At the harmonic transition-state theory on r2SCAN+rVV10//rev-vdW-DF2 level, the reaction of adsorbed Rh(CH2CHCH2)3 with adsorbed O to give adsorbed Rh(CH2CHCH2)2 and adsorbed CH2CHCH2O on Rh(111) pre-covered with 5.1 O atoms per nm² (supercell area of 1.57 nm²) (remark: the same calculation in rev-vdW-DF2 missed its lab check on clean surfaces' barriers; the barrier may be too high, as the path starts above the reactants' lowest state; the barrier may be too low, as DFT didn't follow the whole path; DFT didn't follow the whole path; the slab's lower magnetic state isn't used; may be too fast, as any rise to the separated fragments isn't counted) shows a log10 of the forward reaction rate per site in s⁻¹ at unit coverages and 200 °C of -11.1, a log10 of the forward reaction rate per site in s⁻¹ at unit coverages and 300 °C of -7.0 and a log10 of the forward reaction rate per site in s⁻¹ at unit coverages and 400 °C of -4.1.
At the harmonic transition-state theory on optB88-vdW//rev-vdW-DF2 level, the reaction of adsorbed MoOF4 with adsorbed B to give adsorbed MoOF3 and adsorbed BF on Mo(110) pre-covered with 23.2 B atoms per nm² (supercell area of 1.12 nm²) (remark: the same calculation in rev-vdW-DF2 missed its lab check on clean surfaces' barriers; the barrier may be too high, as the path starts above the reactants' lowest state; the barrier may be too low, as DFT didn't follow the whole path; DFT didn't follow the whole path; may be too fast, as any rise to the separated fragments isn't counted) shows a log10 of the forward reaction rate per site in s⁻¹ at unit coverages and 200 °C of 5.6, a log10 of the forward reaction rate per site in s⁻¹ at unit coverages and 300 °C of 6.9 and a log10 of the forward reaction rate per site in s⁻¹ at unit coverages and 400 °C of 7.7.
At the harmonic transition-state theory on optB88-vdW//rev-vdW-DF2 level, the reaction SiCl2SiCl3* → SiCl3* + SiCl2* on Si-terminated tetragonal MoSi2(112) precovered with 7.3 N per nm² (supercell area of 1.24 nm²) (remark: the same calculation in rev-vdW-DF2 missed its lab check on clean surfaces' barriers; the surface itself rearranges; the layer has a lower arrangement that the search missed; may include a further rebuilding of the surface; a lower path, on which other bonds change too, may exist) shows a log10(k1/s⁻¹), forward step, T = 200 °C of -2.9, a log10(k1/s⁻¹), forward step, T = 300 °C of -0.2 and a log10(k1/s⁻¹), forward step, T = 400 °C of 1.7.
At the harmonic transition-state theory on RPBE//rev-vdW-DF2 level, the reaction AlCl3I* → AlCl3* + I* on Al-terminated γ-TiAl(110) shows a log10(k1/s⁻¹), forward step, T = 200 °C of 3.6, a log10(k1/s⁻¹), forward step, T = 300 °C of 5.1, a log10(k1/s⁻¹), forward step, T = 400 °C of 6.1 and a 300 °C reverse rate constant per site at unit coverages, log10(k/s⁻¹) of 0.7.
According to harmonic transition-state theory on RPBE//rev-vdW-DF2, the surface reaction CH2C(C)CO_ads → CH2CC_ads + CO_ads over Ru(10-15) has a log10(k1/s⁻¹), forward step, T = 200 °C of 13.0, a log10(k1/s⁻¹), forward step, T = 300 °C of 13.1, a log10(k1/s⁻¹), forward step, T = 400 °C of 13.1 and a 300 °C reverse rate constant per site at unit coverages, log10(k/s⁻¹) of 2.0.
According to harmonic transition-state theory on r2SCAN+rVV10//rev-vdW-DF2, the reaction Al(CH3)3* → Al(CH3)2* + CH3* on Al/Ni-terminated NiAl(110) precovered with 7.5 Cl per nm² (supercell area of 0.94 nm²) (remark: the same calculation in rev-vdW-DF2 missed its lab check on clean surfaces' barriers) has a log10(k1/s⁻¹), forward step, T = 200 °C of 4.9, a log10(k1/s⁻¹), forward step, T = 300 °C of 5.8, a log10(k1/s⁻¹), forward step, T = 400 °C of 6.5 and a log10 of the reactive uptake coefficient at 300 °C, excluding site blocking by the layer of -5.7.
According to harmonic transition-state theory on rev-vdW-DF2, Al(C2H5)F2(ads) → Al(C2H5)F(ads) + F(ads) on Al-terminated Al3Ta(110) (remark: this method missed its lab check on barriers) has a log10(k1/s⁻¹), forward step, T = 200 °C of 5.8, a log10(k1/s⁻¹), forward step, T = 300 °C of 7.3, a log10(k1/s⁻¹), forward step, T = 400 °C of 8.3 and a log10 of the reactive sticking probability at 300 °C of 0.0.
At the harmonic transition-state theory on RPBE//rev-vdW-DF2 level, *CH2CHCH2 → *CH2CHCH + *H on the Al/Co-terminated CoAl(110) facet shows a log10(k1/s⁻¹), forward step, T = 200 °C of 6.8, a log10(k1/s⁻¹), forward step, T = 300 °C of 7.9, a log10(k1/s⁻¹), forward step, T = 400 °C of 8.6 and a 300 °C reverse rate constant per site at unit coverages, log10(k/s⁻¹) of 7.0.
According to harmonic transition-state theory on r2SCAN+rVV10//rev-vdW-DF2, the transformation of surface-bound Mo(NH2)Cl4 into surface-bound Mo(HCl)(NH)Cl3 on the Mo/N-terminated (001) facet of β-phase Mo2N (remark: the same calculation in rev-vdW-DF2 missed its lab check on barriers; may include the slab's own magnetism) has a log10(k1/s⁻¹), forward step, T = 200 °C of -5.7, a log10(k1/s⁻¹), forward step, T = 300 °C of -2.3 and a log10(k1/s⁻¹), forward step, T = 400 °C of 0.0.
According to harmonic transition-state theory on RPBE//rev-vdW-DF2, the elementary step SiBrI* + * → SiBr* + I* on C54-TiSi2(111) with Si termination (remark: no saddle, as the path falls straight to the products) has a log10(k1/s⁻¹), forward step, T = 200 °C of 7.6, a log10(k1/s⁻¹), forward step, T = 300 °C of 8.5, a log10(k1/s⁻¹), forward step, T = 400 °C of 9.2 and a 300 °C reverse rate constant per site at unit coverages, log10(k/s⁻¹) of 8.0.
According to harmonic transition-state theory on rev-vdW-DF2, cyclo[CH(SiH2)CHCHCHCH]* ⟶ (Cp)* + SiH2* on NbSi2(10-12) with Si termination (remark: this method missed its lab check on barriers) has a log10(k1/s⁻¹), forward step, T = 200 °C of 4.7, a log10(k1/s⁻¹), forward step, T = 300 °C of 6.3, a log10(k1/s⁻¹), forward step, T = 400 °C of 7.5 and a 300 °C reverse rate constant per site at unit coverages, log10(k/s⁻¹) of 6.9.
According to harmonic transition-state theory on optB88-vdW//rev-vdW-DF2, the elementary step CHCHCO* + O* → CCHCO* + OH* on Ni(111) (remark: the same calculation in rev-vdW-DF2 missed its lab check on barriers) has a log10 of the forward reaction rate per site in s⁻¹ at unit coverages and 200 °C of -0.5, a log10 of the forward reaction rate per site in s⁻¹ at unit coverages and 300 °C of 1.9, a log10 of the forward reaction rate per site in s⁻¹ at unit coverages and 400 °C of 3.6 and a 300 °C reverse rate constant per site at unit coverages, log10(k/s⁻¹) of 4.4.